formula	symmetry	case	theory	result
NiRb₂Br₅	I4mm	-	HSE06	calculated E_gap (HOMO-LUMO) 1.045 eV; maximum local spin moment 1.147 Bohr magnetons
BaB₆	Pm3̄m	neutral vacancy on the Ba sublattice (V_Ba), 56 atoms per supercell	MS-B86bl	calculated E_gap (HOMO-LUMO) 0.000 eV